Calculated properties

Formula & Method & Energy from the start [eV] \\
\hline
Si: silicon with 1 B added and 4 Si removed, in charge state −2, structure aeebd2 & r²SCAN & -0.76 \\